At the r2SCAN level, the (100) surface of BaMnFeP2 (space group I-4m2) (3.8 Å film) shows a ⟨d<sub>NN</sub>⟩ of 2.449 Å, a vertical distance between the film's topmost and bottommost nuclei of 4.473 Å and a minimum interatomic distance of 2.205 Å.
At the PBEsol level, the (100) tetragonal In<sub>4</sub>AlP<sub>4</sub>Sb surface (space group I-4m2, tetragonal) (t<sub>film</sub> = 4.2 Å) shows a ⟨d<sub>NN</sub>⟩ of 2.463 Å, a vertical distance between the film's topmost and bottommost nuclei of 4.631 Å and a minimum interatomic distance of 2.287 Å.